Simulation summary

[HSE06] C32H16GeI2N8 (P-1): theoretical electronic band gap = 1.40 eV
[r2SCAN+rVV10] ErNa3Sb2Te6 (C2/m) (remark: 4f levels left out): theoretical electronic band gap = 1.49 eV
[HSE06] Na2PdIrF8 (P-1): theoretical electronic band gap = 2.25 eV
[HSE06] Ce2I6Li (P-1): theoretical electronic band gap = 0.79 eV